[r²SCAN] Mn₉Fe₁₁Ge₁₂ in Amm2, no. 38: volumetric mass density = 7.68 g/cm3, formation energy ΔEcp relative to the most competing phases = 50 meV atom⁻¹, cohesive energy (E_coh) = 4.06 eV per atom, DOS at the Fermi level = 0.42 per eV per atom
[r²SCAN+rVV10] CoNi2Bi2S2 in C2/m: volumetric mass density = 8.76 g/cm3, formation energy ΔEcp relative to the most competing phases = 46 meV atom⁻¹, cohesive energy (E_coh) = 4.00 eV per atom, DOS at the Fermi level = 0.35 per eV per atom
[r²SCAN] Ta₂C in P6₃mc, no. 186: volumetric mass density = 14.95 g/cm3, formation energy ΔEcp relative to the most competing phases = 43 meV atom⁻¹, cohesive energy (E_coh) = 8.50 eV per atom, DOS at the Fermi level = 0.25 per eV per atom [measured: Ta2C (P-3m1): density 15.2 g/cm³; Ta2C (hexagonal): cohesive energy 8.58 eV per atom (atomization energy from thermochemical data at 298 K)]
[r²SCAN] ordered CoGe₀.₅Si₀.₅ in P2₁, no. 4: volumetric mass density = 8.06 g/cm3, formation energy ΔEcp relative to the most competing phases = 70 meV atom⁻¹, cohesive energy (E_coh) = 4.72 eV per atom, DOS at the Fermi level = 0.19 per eV per atom
[r²SCAN] Bi₂GeWO₈ in P-1, no. 2: volumetric mass density = 8.82 g/cm3, formation energy ΔEcp relative to the most competing phases = 56 meV atom⁻¹, cohesive energy (E_coh) = 5.04 eV per atom
[r²SCAN+U] Ti₂Si₂O₇ in C2/m, no. 12: volumetric mass density = 3.60 g/cm3, formation energy ΔEcp relative to the most competing phases = 3 meV atom⁻¹
[r²SCAN] NdErNi in Cmcm: volumetric mass density = 8.34 g/cm3, formation energy ΔEcp relative to the most competing phases = 39 meV atom⁻¹, DOS at the Fermi level = 0.75 per eV per atom
[r²SCAN] SrSi₄O₉ in P321, no. 150: volumetric mass density = 3.62 g/cm3, formation energy ΔEcp relative to the most competing phases = 49 meV atom⁻¹, cohesive energy (E_coh) = 6.35 eV per atom
[r²SCAN+D4] TeSeO₅ in P-1, no. 2: volumetric mass density = 4.73 g/cm3, formation energy ΔEcp relative to the most competing phases = 36 meV atom⁻¹
[r²SCAN] Al₃H₄F₅ in C2/c, no. 15: volumetric mass density = 2.51 g/cm3, formation energy ΔEcp relative to the most competing phases = 37 meV atom⁻¹, cohesive energy (E_coh) = 4.19 eV per atom
[r²SCAN] Ca₂La₄CoGe₅ in P2₁/m, no. 11: volumetric mass density = 5.62 g/cm3, formation energy ΔEcp relative to the most competing phases = 142 meV atom⁻¹, cohesive energy (E_coh) = 4.37 eV per atom, DOS at the Fermi level = 0.55 per eV per atom
[r²SCAN] IrSi₂ in P-3m1, no. 164: volumetric mass density = 8.39 g/cm3, formation energy ΔEcp relative to the most competing phases = 190 meV atom⁻¹, cohesive energy (E_coh) = 5.89 eV per atom, DOS at the Fermi level = 0.41 per eV per atom
[r²SCAN] ReMnB₄ in Pmma, no. 51: volumetric mass density = 9.30 g/cm3, formation energy ΔEcp relative to the most competing phases = 73 meV atom⁻¹, cohesive energy (E_coh) = 6.20 eV per atom, DOS at the Fermi level = 0.19 per eV per atom
[r²SCAN] Hg₃Ga₂S₆ in C2, no. 5: volumetric mass density = 5.91 g/cm3, formation energy ΔEcp relative to the most competing phases = 24 meV atom⁻¹, cohesive energy (E_coh) = 2.73 eV per atom
[GGA-PBEsol] Ag₄CdAl₃ in P3m1, no. 156: volumetric mass density = 7.74 g/cm3, formation energy ΔEcp relative to the most competing phases = 45 meV atom⁻¹, DOS at the Fermi level = 0.21 per eV per atom
[r²SCAN] Ta₉Bi₂N₄ in P-3, no. 147: volumetric mass density = 13.51 g/cm3, cohesive energy (E_coh) = 7.08 eV per atom, DOS at the Fermi level = 0.353 per eV per atom
[r²SCAN+rVV10] Li₂TaVO₆ in R3, no. 146: volumetric mass density = 5.78 g/cm3, cohesive energy (E_coh) = 6.07 eV per atom
[r²SCAN+rVV10] FrAt in Pm-3m, no. 221: volumetric mass density = 6.88 g/cm3, formation energy ΔEcp relative to the most competing phases = -290 meV atom⁻¹
[rev-vdW-DF2] BiReO₅ in P-1, no. 2: volumetric mass density = 6.84 g/cm3
[r²SCAN] Sn₂O(SO₄) in P-42₁c, no. 114: volumetric mass density = 4.29 g/cm3, formation energy ΔEcp relative to the most competing phases = 164 meV atom⁻¹, cohesive energy (E_coh) = 4.41 eV per atom [measured: density 4.35 g/cm³ (calculated from X-ray cell)]
[r²SCAN] Na₅YSb₄Te₁₀ in I4₁/a, no. 88: volumetric mass density = 5.17 g/cm3, formation energy ΔEcp relative to the most competing phases = 8 meV atom⁻¹, cohesive energy (E_coh) = 2.86 eV per atom
[r²SCAN+rVV10] Ag₂CdSnSe₄ in Pm, no. 6: volumetric mass density = 5.72 g/cm3, formation energy ΔEcp relative to the most competing phases = 65 meV atom⁻¹, cohesive energy (E_coh) = 3.07 eV per atom, DOS at the Fermi level = 0.05 per eV per atom [measured: Ag2CdSnSe4 (orthorhombic, Cmc21): density 5.821 g/cm³ (X-ray density)]
[r²SCAN+rVV10] OsSbS in P21: volumetric mass density = 10.28 g/cm3, formation energy ΔEcp relative to the most competing phases = 65 meV atom⁻¹, cohesive energy (E_coh) = 5.10 eV per atom [measured: OsSbS (arsenopyrite type, P21/c): density 10.35 g/cm³ (298 K, X-ray density)]
[r²SCAN] HfPt₅Si in P4/mmm, no. 123: volumetric mass density = 17.60 g/cm3, cohesive energy (E_coh) = 6.49 eV per atom, DOS at the Fermi level = 0.171 per eV per atom
[r²SCAN] BaTa₂O₆ in P6₃/mcm, no. 193: volumetric mass density = 7.02 g/cm3, cohesive energy (E_coh) = 7.16 eV per atom [measured: BaTa2O6 (hexagonal, P6/mmm): density 7.65 g/cm³ (experimental density)]
[GGA-PBEsol] Mg in Fd-3m: volumetric mass density = 1.73 g/cm3, formation energy ΔEcp relative to the most competing phases = 76 meV atom⁻¹, DOS at the Fermi level = 0.40 per eV per atom [measured: Mg (HCP, P63/mmc): density 1.74 g/cm³ (298 K)]
[r²SCAN+U] La₆W₇O₃₀ in R-3, no. 148: volumetric mass density = 7.63 g/cm3, formation energy ΔEcp relative to the most competing phases = 3 meV atom⁻¹
[r²SCAN] Y₅Sn₄ in Pnma, no. 62: volumetric mass density = 5.97 g/cm3, formation energy ΔEcp relative to the most competing phases = -11 meV atom⁻¹, cohesive energy (E_coh) = 4.63 eV per atom, DOS at the Fermi level = 0.47 per eV per atom
[r²SCAN] Tl₃Hf₄Zr₂N₄ in P6₃/mmc, no. 194, nonmagnetic calculation: volumetric mass density = 12.38 g/cm3, cohesive energy (E_coh) = 5.92 eV per atom, DOS at the Fermi level = 0.359 per eV per atom
[r²SCAN] ZnPt₂Ru₃O₁₂ in Cmmm, no. 65: volumetric mass density = 8.23 g/cm3, formation energy ΔEcp relative to the most competing phases = 16 meV atom⁻¹, cohesive energy (E_coh) = 4.65 eV per atom, DOS at the Fermi level = 0.23 per eV per atom
[r²SCAN] OsTaO₆ in Fm-3m, no. 225: volumetric mass density = 7.03 g/cm3, formation energy ΔEcp relative to the most competing phases = 67 meV atom⁻¹, cohesive energy (E_coh) = 6.01 eV per atom, DOS at the Fermi level = 0.20 per eV per atom
[r²SCAN+rVV10] K₃Mn₂H₂F₅ in Immm, no. 71: volumetric mass density = 3.11 g/cm3, formation energy ΔEcp relative to the most competing phases = 35 meV atom⁻¹, cohesive energy (E_coh) = 3.79 eV per atom